DFT results

optB88-vdW run on monoclinic Cu2Ag2TiTe4 (C2) finished: energy of mixing from Cu4TiTe4 and Ag4TiTe4 in the I-42m structure = -0.258 meV/atom